compound; space group; system; method; remark; result
Ti5Mo; P6/mmm; -; DFT-HSE06; -; density of states N(E) averaged over approximately EF ± 0.2 eV 0.586 states/eV per atom
Ir3Zn2; R-3m; on the lattice of Ir3Cu2; DFT-PBEsol; -; density of states N(E) averaged over approximately EF ± 0.2 eV 0.608 states/eV per atom
TiNiCu4Al2; #47; -1% biaxial strain in the (010) plane; DFT-PBEsol; -; "density of states N(E) averaged over approximately EF ± 0.2 eV 0.608 states/eV per atom; ΔE vs. the undeformed cell 1.765 meV per atom; ⟨σ∥⟩ (tension positive) -2.163 GPa"
BaBiO3; #221; at 2 GPa; vdW-DF2; -; "density of states N(E) averaged over approximately EF ± 0.2 eV 0.182 states/eV per atom; G_VRH 57.33 GPa; aggregate Young's modulus Y (VRH) 145.5 GPa; C11 203.8 GPa; C12 55.46 GPa; C44 48.21 GPa"
Pb2CoWO6; #12; -; DFT-PBEsol; -; "density of states N(E) averaged over approximately EF ± 0.2 eV 0.482 states/eV per atom; spin polarization near EF -99.93 %; largest on-site spin moment 2.589 μB"
Ti2Cu3Ga; #65; -; DFT-HSE06; -; "density of states N(E) averaged over approximately EF ± 0.2 eV 0.381 states/eV per atom; spin polarization near EF -7.10 %; largest on-site spin moment 1.202 μB"
Sn3Te4; R-3m; -; rev-vdW-DF2; -; density of states N(E) averaged over approximately EF ± 0.2 eV 0.555 states/eV per atom
Y2IrPd3; R-3m; at 4 GPa; BEEF-vdW; -; density of states N(E) averaged over approximately EF ± 0.2 eV 0.729 states/eV per atom
La4AsSe3; #166; on the lattice of La4AsTe3; DFT-PBEsol; doubtful: the k-mesh, or the interpolation on it, may be too coarse; density of states N(E) averaged over approximately EF ± 0.2 eV 0.564 states/eV per atom
HgSnBi2; #225; at 1.5 GPa; DFT-HSE06; doubtful; "density of states N(E) averaged over approximately EF ± 0.2 eV 0.484 states/eV per atom; average Fermi velocity 11.23 10⁵ m/s"
YZrPt2; #123; -; HSE12s; -; "density of states N(E) averaged over approximately EF ± 0.2 eV 0.587 states/eV per atom; average Fermi velocity 5.954 10⁵ m/s"
NdIrSb; #109; at 3 GPa; MS-B86bl; -; "density of states N(E) averaged over approximately EF ± 0.2 eV 0.582 states/eV per atom; spin polarization near EF 24.84 %; largest on-site spin moment 2.792 μB"
MoCo3; #187; -; PBEsol+SOC; -; "density of states N(E) averaged over approximately EF ± 0.2 eV 1.111 states/eV per atom; largest on-site spin moment 1.603 μB; largest magnitude of the atomic orbital moment μL 0.085 μB"
Ca2PdAu3Cd2; #156; on the lattice of Ca2PdAu3In2; vdW-DF3-opt2; -; density of states N(E) averaged over approximately EF ± 0.2 eV 0.369 states/eV per atom
ordered Mg0.25Zn0.75Ni; #123; on the lattice of MgPd4Zn3; optB86b-vdW; -; density of states N(E) averaged over approximately EF ± 0.2 eV 0.392 states/eV per atom
Ag2CuSiTe4; #121; -; DFT-PBEsol; -; density of states N(E) averaged over approximately EF ± 0.2 eV 0.465 states/eV per atom
HfPd5Al4; P4/mmm; -; DFT-r2SCAN; -; "density of states N(E) averaged over approximately EF ± 0.2 eV 0.481 states/eV per atom; C11 165.7 GPa; C12 173.1 GPa; C13 151.9 GPa; C33 227.1 GPa; C44 86.61 GPa"
Mo2GaC MAX phase; -; -0.75% uniaxial strain along [11-20]; TM; doubtful: the cell isn't fully relaxed; "density of states N(E) averaged over approximately EF ± 0.2 eV 0.561 states/eV per atom; ΔE vs. the undeformed cell 0.500 meV per atom; uniaxial stress (+ tensile, − compressive) -1.386 GPa"
Nb5Te2; #139; -; HSE06+D3(BJ); -; "density of states N(E) averaged over approximately EF ± 0.2 eV 0.588 states/eV per atom; C11 232.9 GPa; C12 111.9 GPa; C13 59.26 GPa; C33 140.3 GPa; C44 -148.3 GPa"
Au7Al3; #12; -; DFT-HSE06; -; density of states N(E) averaged over approximately EF ± 0.2 eV 0.197 states/eV per atom
HfPd2Cu; #139; -; BEEF-vdW; -; "density of states N(E) averaged over approximately EF ± 0.2 eV 0.403 states/eV per atom; average Fermi velocity 5.202 10⁵ m/s"
Ti6CoPt; #139; +2% biaxial strain in the (001) plane; DFT-PBEsol; doubtful: the average over energy may be far from the value at the Fermi level itself, and can even change the other way; density of states N(E) averaged over approximately EF ± 0.2 eV 1.278 states/eV per atom
TaOsAgO6; #149; -; DFT-r2SCAN; -; "density of states N(E) averaged over approximately EF ± 0.2 eV 0.243 states/eV per atom; spin polarization near EF 99.82 %; largest on-site spin moment 1.596 μB"
BaNi2Ga5; #71; -; DFT-r2SCAN; -; "density of states N(E) averaged over approximately EF ± 0.2 eV 0.307 states/eV per atom; G_VRH 48.87 GPa; aggregate Young's modulus Y (VRH) 118.8 GPa; Hill-averaged Poisson ratio 0.215; isotropic aggregate VP 4.420 km s⁻¹; speed of sound (shear waves, polycrystal) 2.662 km s⁻¹"